compound  symmetry  theory  result
IrMnSi  No. 62  DFT (LDA)  density 11.66 g/cm³; mean distance to the nearest neighbour 2.386 Å; lattice constant a 5.782 Å; lattice constant b 3.801 Å; lattice constant c 7.135 Å; mean distance from Ir to its 4 nearest neighbours 2.362 Å
Sn3Si2GeO12  P2  DFT-r2SCAN  density 3.956 g/cm³; mean distance to the nearest neighbour 1.725 Å; lattice constant a 5.103 Å; lattice constant b 5.688 Å; lattice constant c 9.814 Å; β of the conventional cell 93.95 °